Compound	Symmetry	System	Method	Remark	Highest phonon wavenumber at q = 0 (without LO–TO splitting) [1/cm]
AlB$_3$As$_4$	R3m	pressurized to 8 GPa	MACE-MPA-0 (machine-learned potential)	without LO-TO splitting	559
ordered Mo$_{0.25}$W$_{0.75}$O$_3$	Pm	(001)-plane biaxial strain: +1.6%	HSE	without LO-TO splitting	1055